First-principles data

largely disordered Sr3Ag on amorphous HfO2 with 4.5 O/nm² between them
functional: r²SCAN with HSE06 band edges
remark: a learned potential made the glass; doubtful
hole Schottky barrier: 4.528 eV

Ru(0001)/ThH2-structured Pt$_{2}$Si(101) interface
functional: r²SCAN+rVV10
ideal work of separation: 3.59 J/m²
metal–substrate work of adhesion W$_{a}$ (not exceeding 2σ_metal): 3.59 J/m²
contact angle θ: 84 °
equilibrium interface separation d$_{eq}$: 2.03 Å

ScAlN$_{2}$(110) [wurtzite (10-10)]/Sc$_{2}$O$_{3}$(110)
functional: r²SCAN+rVV10 with HSE06 band edges
E$_{v}$(ScAlN$_{2}$) - E$_{v}$(Sc$_{2}$O$_{3}$): 1.65 eV
E$_{c}$(ScAlN$_{2}$) - E$_{c}$(Sc$_{2}$O$_{3}$): 0.17 eV

P4/nmm ZrS(001) on P63/mcm Ti5Si3(10-10)
functional: r²SCAN+rVV10
ideal work of separation: 2.55 J/m²
minimum distance across the interface d$_{min}$: 2.47 Å
contact potential difference (CPD): -0.30 eV

crystalline Ta$_{3}$ZrC$_{4}$/HfO$_{2}$, with 7 O/nm² at the interface
functional: DFT (r2SCAN)
remark: a learned potential made the glass
work function of the metal surface exposed by separating the interface: 5.135 eV

NbGa$_{3}$(001)/Ba$_{2}$ZrO$_{4}$(001)
functional: r²SCAN+rVV10
minimum distance across the interface d$_{min}$: 1.92 Å
interfacial dipole energy: 2.71 eV

Ta$_{0.8}$La$_{0.2}$O$_{2.3}$ deposited on 4H-SiC
functional: DFT (r2SCAN)
remark: a learned potential made the glass
insulator mass density ρ: 6.934 g cm⁻³
electronic contribution to the insulator's dielectric constant: 3.995

KDyS$_{2}$(10$\bar{1}$4)/CsBr(110)
functional: r²SCAN+rVV10
ideal work of separation: 0.38 J/m²
minimum distance across the interface d$_{min}$: 3.11 Å
interfacial dipole energy: 0.67 eV